Calculated properties

Q: What does PET-OMAD-S (machine-learned potential) give for Ga substituting for Al in ScAu2Al (Fm-3m) (1 in 8)?
A: The substitution energy E_sub is 0.29 eV.

Task: estimate the r²SCAN result for VMo3Ge8 (Immm).
Answer: E_form -0.10 eV/atom